Formula; Space group; System; Method; Density of states N(E) averaged over approximately EF ± 0.4 eV [states/eV per atom]
Sc2ZrPd3; P4/mmm; neutral vacant Pd site (8-fold site), supercell of 24 atoms; r2SCAN meta-GGA; 0.905